Calculated properties

With hybrid DFT (HSE06), we obtain for a Ge dangling bond (backed by three O) after H addition, near the GeO₂/Ge(110) interface (at a depth of 2.0 Å in amorphous GeO₂ from interface 2) (remark: one site in one model; a lower structure may be missing; not checked against measurements) a binding energy (positive if bound) relative to interstitial H 5.6 Å into the amorphous GeO2 (Fermi level at the VBM of Ge) of 1.17 eV and a binding energy (positive if bound) relative to interstitial H 5.6 Å into the amorphous GeO2 (Fermi level at mid-gap of Ge) of 1.50 eV.